At the r²SCAN+rVV10//rev-vdW-DF2 level, scission of surface-bound CoH(PF3)4 into surface-bound CoH(PF3)3 and PF3 on the Co/Si termination of CoSi(100) (remark: the same calculation in rev-vdW-DF2 missed its lab check; only an estimate, as no saddle converged; the slab's lower magnetic state isn't used) shows a forward activation barrier from the adsorbed reactant of 0.42 eV and an apparent activation energy relative to the gas-phase reactant of -0.42 eV.
According to r²SCAN+rVV10 + spin-orbit coupling, S_Sn in free-standing puckered monolayer SnS (remark: the same atoms are lower as another defect; an unsure charge correction; such values missed their lab check) has a (0/-2) transition level above the valence band of 0.77 eV, a (0/-2) transition level below the conduction band of 1.01 eV and an ε(0/-2) − E_vac of -4.19 eV.
According to r²SCAN on HSE06 geometries, the point defect Ni_Ga in beta-Ga2O3 (charge -1, spin 1, on the Ga site with 6 O at a mean 2.00 Å, about Cs symmetry, nucleus: Ga with 6 O at 1.95 to 2.09 Å, 3.06 Å from the atom with the most spin, mean of 2 alike) (remark: the isotropic part lacks core polarization; in a test radical the isotropic part was over 25% off the all-electron value) has an A_iso(⁶⁹Ga) of -7.70 MHz and an axial hyperfine coupling constant b of ⁶⁹Ga (with A∥ = a + 2b) of 0.48 MHz.
According to scalar-relativistic MP2, an isolated system of one neutral sodium atom and one neutral zinc atom (state: lowest found, energy reference: free atoms) (remark: not checked against measurements) has a V(r = 0.45 Å) of 894.6 eV, a V(r = 0.5 Å) of 657.9 eV, a V(r = 0.6 Å) of 378.8 eV, a V(r = 0.7 Å) of 233.3 eV, a V(r = 0.8 Å) of 144.1 eV and a V(r = 0.9 Å) of 87.80 eV.
According to LAK on r²SCAN geometries, an O atom (bonded to 1 In, 1 Ga and 1 Zn at 1.91 to 2.05 Å) in amorphous InGaZnO4 with a low mass density of 4.75 g cm⁻³ (defect-free quenched configuration #7) (remark: such values missed their lab check; a learned potential made the glass) has a nuclear quadrupole coupling constant C_Q of ¹⁷O of 4.67 MHz.
According to HSE06 on r²SCAN geometries, an In atom (bonded to 6 O; to 5 O without the defect; 3.82 Å from the defect) at an O vacancy holding one H (charge -1; as H on metal; the missing O was bonded to 1 In, 1 Ga and 1 Zn; nearest metals Zn at 1.9 Å, In at 2.2 Å, Ga at 2.4 Å, Ga at 3.0 Å and Ga at 3.4 Å) in amorphous In-Ga-Zn-O (In:Ga:Zn = 2:1:1) (remark: such values missed their lab check, which had only other elements; a learned potential made the glass; metals trap two of the electrons, and in HSE06 such forms are almost never as stable as charge +1; includes a lasting rearrangement of the glass) has a ¹¹⁵In NQCC (C_Q) of 271 MHz.
At the r²SCAN+rVV10 level, a free-standing (101) slab of polar orthorhombic (Pca21) HfO2 with 8 cation layers (polar axis [001], H2O-covered surfaces (1 H2O/36 Å² each)) (remark: not checked against measurements; it may have no barrier to the lower form; sensitive to the arrangement of H; only metastable; the k-mesh can miss a band edge) shows an ionization potential E_vac − E_VBM at the positively polarized surface of 4.87 eV, an ionisation energy at the polarisation's negative face of 7.14 eV, an electron affinity (positive polarization face) of 1.57 eV, a depth of the conduction band minimum below the vacuum level of the negative polar face of 3.84 eV and a theoretical electronic band gap (counting any surface states) of 3.30 eV.
At the transition-state theory on rev-vdW-DF2//r²SCAN+rVV10 level, (cyclopentadienyl)trimethoxohafnium adsorbed on a full inhibitor layer of acetylacetone (enol) (bound by Hacac → C5H7O2* + ½ H2; 2.7 per nm²), less one molecule per cell, on clean W(110) surface (surface cell area 1.48 nm²) (remark: not checked against measurements; with estimated vibrations) shows an Arrhenius desorption activation energy of the intact molecule at 250 °C of 2.02 eV, a 150 °C rate constant for desorption as the intact molecule, as log10(k/s⁻¹) of 0.3, a 250 °C rate constant for desorption as the intact molecule, as log10(k/s⁻¹) of 4.9 and a 350 °C rate constant for desorption as the intact molecule, as log10(k/s⁻¹) of 8.0.
At the LDA on r²SCAN+rVV10 geometries level, a vacancy of Ba paired with a vacancy of O at the 180° domain wall on (100) in tetragonal BaTiO3 (a and b held at SrTiO3 values, defect charge 0, coordinates (0, 0, 0) and (-0.5, -0.5, 0) referred to the paraelectric parent cell, one complex in 65 Å² of wall, propagation under a planar-wall constraint) (remark: not checked against measurements; may not be converged with the cell's length) shows a domain-wall propagation barrier in the absence of the defect, at equal wall area of 0.350 eV.
At the ωB97M-V//ωB97X-D3(BJ) level, gaseous HfCpH2⁻ (singlet, anion of: (cyclopentadienyl)dihydridohafnium) (remark: a ground state's spin is unsure) shows a triplet energy relative to the singlet (without ZPE) of 0.05 eV.
According to r²SCAN-D4/SMD//B3LYP-D4, Si-O bond breaking by H2SO4(aq) in SiO2 modeled as a Si(OSiH3)3-OH cluster (extra explicit H2O: 3, etchant: 1 mol/L, preassociated, mechanism: associative) (remark: this method missed its lab check) has a relative Gibbs energy of the pre-reactive complex (25 °C, separated reactants as zero) of 19.9 kJ/mol, a ΔG‡(TS1) vs. separated reactants (Si–O formation + H transfer, 25 °C) of 77.5 kJ/mol, a ΔG of the adduct intermediate with respect to the separate reactants at 25 °C of 67.2 kJ/mol, a Gibbs free energy of TS2 (Si–O bond cleavage with H transfer) relative to the separated reactants at 25 °C of 69.0 kJ/mol and a Gibbs free energy change from the separated reactants to the product complex at 25 °C of 19.3 kJ/mol.
According to transition-state theory on r²SCAN+rVV10, one H2O molecule in fluorosilicate glass (SiOF) with 7% F (modelled as Si36F8O68) (at one cell's bottleneck, in a ring of 8 Si and 8 O atoms, centred 2.32 Å from the nearest atom of the undisturbed glass, closest contact H to O 1.85 Å) (remark: not checked against measurements; the glass is a bond-switching model; uncertain by an order of magnitude or more; a real film may be far more permeable) has a log10 permeability coefficient (mol m⁻¹ s⁻¹ Pa⁻¹) for that cell at 200 °C, dilute gas of -14.3, a log10 permeability coefficient (mol m⁻¹ s⁻¹ Pa⁻¹) for that cell at 400 °C, dilute gas of -14.4 and a log10 permeability coefficient (mol m⁻¹ s⁻¹ Pa⁻¹) for that cell at 900 °C, dilute gas of -14.4.
At the hybrid DFT (HSE06) level, V_Al–H_i in wurtzite AlN (charge +1, spin 3/2, about Cs symmetry, nucleus: Al with 4 N at 1.87 to 1.88 Å, 1.88 Å from the atom with the most spin, mean of 2 alike, the lower in isotropic coupling's size of 2 such) (remark: a state with opposed spins is lower; the ground state is unsure; the isotropic part lacks core polarization) shows an isotropic ²⁷Al HFCC of -9.34 MHz and a ²⁷Al dipolar hyperfine coupling b (A_∥ = a_iso + 2b) of 0.42 MHz.
According to binary-encounter-Bethe (BEB) theory on Hartree-Fock orbitals with an ωB97M-V threshold, gaseous BH3(OH2) (name: aquatrihydridoboron) (remark: not checked against measurements) has an electron-impact ionization rate constant (Maxwellian EEDF, T_e = 2 eV) of 1.1e-16 m³/s, an electron-impact ionization rate constant (Maxwellian EEDF, T_e = 3 eV) of 1e-15 m³/s, an electron-impact ionization rate constant (Maxwellian EEDF, T_e = 5 eV) of 7.1e-15 m³/s and an electron-impact ionization rate constant (Maxwellian EEDF, T_e = 10 eV) of 3.8e-14 m³/s.
At the ωB97M-V//ωB97X-D3(BJ) level, gaseous InMe2(NSi2H6) (name: (disilylamido)dimethylindium) (remark: not checked against measurements) shows an IE_v of 8.99 eV, an adiabatic ionisation energy of 8.23 eV, an EA_adiab of 0.84 eV and an anion vertical detachment energy of 1.81 eV.
According to detailed balance with unit sticking on rev-vdW-DF2, MoF5 adsorbed on the Mo/N-terminated (001) surface of β-Mo2N (remark: this method missed its lab check on binding energies) has a log10 of the desorption rate constant in s⁻¹ at 200 °C of -37.7, a log10 of the desorption rate constant in s⁻¹ at 300 °C of -27.7 and a log10 of the desorption rate constant in s⁻¹ at 400 °C of -20.7.